Calculated properties

PET-OMat-S (machine-learned potential) predicts that a neutral Sn vacancy (VSn) in trigonal SnGe7 (space group #156) (32-atom cell, Sn-rich growth conditions) has a formation energy of 1.9 eV.
PET-OMAD-S (machine-learned potential) gives tetragonal Si2SnGe (space group #123) a GH of 31.92 GPa, a Hill-averaged Young's modulus of 84.43 GPa, a formation energy referenced to the Fm-3m phases of SiSn and SiGe of 54.71 meV atom⁻¹, a ν (Hill average) of 0.323, a speed of sound (longitudinal, polycrystalline) of 4.826 km s⁻¹ and a transverse elastic wave velocity in the polycrystal of 2.470 km s⁻¹.
r2SCAN gives monoclinic Sn3Cd2O8 (space group #12) (remark: doubtful) an orientationally averaged effective hole mass (harmonic average) of 3.054 m_0.
PBE+D3(BJ) predicts that a 2D form of 1T-HfSe2 (space group #164) (layer count 5) has a mean distance to the closest neighbouring atom of 2.671 angstrom, a thickness between the outermost atoms of 27.50 angstrom and an average interlayer spacing of 6.081 angstrom.